1. H-covered Si(001)-2×1 with rebonded SB steps, reaction AsH3(g) + H* → AsH2* + H2(g) (exchange with a surface group; the two bonds swap partners) at a surface Si atom that is rebonded to a step, 4.73 nm² cell: transition-state theory on ωB97M-V//r²SCAN+rVV10 with a CCSD(T) cluster correction (remark: not checked against measurements; a lower path may exist) log10 of the rate constant of crossing the barrier in s⁻¹ (from the adsorbed state, 800 °C) 0.4
2. H-covered Si(110) surface, apart from the reacting sites, reaction PH3(g) → PH2* + H* (dissociative adsorption; PH2 goes to the Si atom and H to the Ge atom) at two bonded surface atoms (bare Si and bare Ge), lateral cell area of 1.25 nm²: transition-state theory on HSE06-D3(BJ)//r²SCAN+rVV10 with a ωB97M-V cluster correction (remark: r2SCAN+rVV10 missed its lab check on barriers) log10 of the rate constant of crossing the barrier in s⁻¹ (from the adsorbed state, 800 °C) 8.2, log10 of the rate constant of crossing the barrier in s⁻¹ (from the adsorbed state, 1000 °C) 9.0
3. α-cristobalite SiO2(101) terminated by 4.9 non-geminal single silanol groups per nm², reaction O-Zr(NMe2)3* → O-Zr(NMe2)(NMeCH2)* + HNMe2 (hydrogen transfer between ligands; following O-H* + Zr(NMe2)4 → O-Zr(NMe2)3* + HNMe2; the grafted Zr is bonded to one O and one OH of the surface), lateral cell area of 1.63 nm²: transition-state theory on ωB97M-V//r²SCAN+rVV10 (remark: not checked against measurements; a lower path may exist) log10 of the rate constant of crossing the barrier in s⁻¹ (100 °C) -6.3, log10 of the rate constant of crossing the barrier in s⁻¹ (200 °C) -2.4, log10 of the rate constant of crossing the barrier in s⁻¹ (300 °C) 0.2, log10 of the rate constant of crossing the barrier in s⁻¹ (400 °C) 2.0